Computed values

compound, case, theory, remark, "solute segregation energy, referenced to a substitutional site in bulk Mo (negative values favour segregation) [eV]"
Ti at the Σ13 (510)[001] symmetric tilt grain boundary in bcc Mo, "substituting on the most compressed Mo site, one solute atom per 0.76 nm²", r2SCAN meta-GGA, this method missed its lab check, 0.15